DFT results

* WO3 (Pm-3m): GW (G0W0 from r2SCAN) calculated energy band gap 1.5 eV; vs lab value: WO3 (P21/c): band gap = 2.68 eV (bulk)